Computed values

polar orthorhombic (Pca21) ZrO2 with Ce on 12.5% of the cation sites, (111) film at -2% biaxial strain, one quasi-random Zr28Ce4O64 cell, single domain, axis 1 the long one and 3 along the polarization as counted from fluorite
functional: DFT (PBEsol)
remark: not checked against measurements
elastic stiffness coefficient c44 (Voigt notation): 74 GPa
elastic stiffness coefficient c55 (Voigt notation): 76 GPa
elastic stiffness coefficient c66 (Voigt notation): 111 GPa

polar orthorhombic (Pca21) ZrO2 with Al on 6.25% of the cation sites and compensating vacancies on 1.56% of the O sites, with the dopants filling adjacent cation planes in turn, normal to the polar phase's b axis, stress-free, Zr30Al2O63 cell, single domain, axis 1 the long one and 3 along the polarization as counted from fluorite
functional: DFT (r2SCAN)
remark: not checked against measurements
elastic stiffness coefficient c44 (Voigt notation): 72 GPa
elastic stiffness coefficient c55 (Voigt notation): 52 GPa
elastic stiffness coefficient c66 (Voigt notation): 92 GPa

Mg-substituted polar orthorhombic ZrO2 with Mg on 3.12% of cation sites and 1.56% of the O sites vacant to compensate it, (001) film at +3% biaxial strain, one quasi-random Zr31MgO63 cell, single domain, axis 1 the long one and 3 along the polarization as counted from fluorite
functional: r²SCAN+rVV10
remark: not checked against measurements
elastic stiffness coefficient c44 (Voigt notation): 71 GPa
elastic stiffness coefficient c55 (Voigt notation): 44 GPa
elastic stiffness coefficient c66 (Voigt notation): 77 GPa

Ba-substituted polar orthorhombic Hf0.5Zr0.5O2 with Ba on 3.12% of cation sites and 1.56% of the O sites vacant to compensate it, (111) film at -2% biaxial strain, one quasi-random Zr16Hf15BaO63 cell, single domain, axis 1 the long one and 3 along the polarization as counted from fluorite
functional: DFT (PBEsol)
remark: not checked against measurements
elastic stiffness coefficient c44 (Voigt notation): 86 GPa
elastic stiffness coefficient c55 (Voigt notation): 90 GPa
elastic stiffness coefficient c66 (Voigt notation): 121 GPa